Cl2 Cs1 Hg1 N1 O3 [No. 194]
functional: LAK
remark: doubtful: it includes the strain energy of another functional's geometry
formation energy per atom: -0.98 eV per atom

SnPbHg6Se6Te2 [Pm]
functional: r2SCAN
remark: doubtful: it includes the strain energy of another functional's geometry
formation energy per atom: -0.18 eV per atom

Mo1 Se2 Te2 Ti1 [No. 156]
functional: vdW-DF-cx
remark: doubtful: the average over energy may be far from the value at the Fermi level itself, and can even change the other way
near-Fermi-level density of states (DOS, window half-width ≈ 0.2 eV): 0.327 states/eV per atom

Co2 Cu3 [No. 166]
functional: rVV10
formation energy per atom: 0.05 eV per atom